Relaxed structures from a DFT study of the gas-phase abstraction ReCl5 + SiCl3 → ReCl4 + SiCl4

They can include metastable forms and fragments. Learned potentials proposed many of the starting structures.

The products' complex (8 Cl, 1 Re and 1 Si atoms, quartet), relaxed in ωB97X-D3(BJ):
10
pbc="F F F"
Re -0.822 -0.821 -0.801
Cl -2.024 -2.612 -0.232
Cl 1.075 -2.013 -1.346
Cl -1.489 -0.537 -2.911
Cl -2.31 0.71 0.088
Cl 0.284 -0.699 1.616
Cl 3.094 1.005 1.398
Si 1.126 1.091 1.071
Cl 0.797 1.285 -0.945
Cl 0.27 2.591 2.062

The products' complex (8 Cl, 1 Re and 1 Si atoms, quartet), relaxed in ωB97X-V:
10
pbc="F F F"
Re -0.871 -0.86 -0.84
Cl -2.052 -2.66 -0.251
Cl 1.052 -2.03 -1.361
Cl -1.512 -0.567 -2.958
Cl -2.37 0.669 0.044
Cl 0.3 -0.657 1.648
Cl 3.142 1.021 1.419
Si 1.168 1.125 1.104
Cl 0.812 1.324 -0.912
Cl 0.331 2.635 2.107
